First-principles data

formula  space group  system  theory  lattice constant a [Å]  lattice constant c [Å]  mean distance from the doped site to its 7 nearest neighbours [Å]  change in volume per atom [%]
In₂Au₂Sn  #164  copper atom occupying a gold lattice site, 1 in every 12 substituted  r2SCAN  4.545  6.571  2.776  -1.230